- amorphous InGaZnO4, O atom (bonded to 2 Ga and 2 Zn; 2.44 Å from the defect) at interstitial H (charge -1; as H on metal; nearest metals Zn at 1.7 Å, Ga at 1.8 Å, Zn at 2.7 Å, Ga at 2.9 Å and Zn at 3.0 Å): HSE06 on r2SCAN geometries (remark: such values missed their lab check; a learned potential made the glass; usually not the lowest form at this charge; the sign means little, as η is near 1) ¹⁷O C_Q -2.88 MHz